## LiOH (space group P4/nmm)
r2SCAN+rVV10 results
magnetic moment per atom: 0.00 Bohr magnetons per atom

## LaFe4P12 (space group Im-3)
r2SCAN results
modulus of rigidity: 130 GPa
E-modulus: 309 GPa